Compound, Space group, Functional, Remark, Electronic DOS in a window of about ±0.4 eV centered on the Fermi energy [states/eV per atom]
La4SnS3, I4/mmm, OFR2, doubtful: the cell isn't fully relaxed, 0.450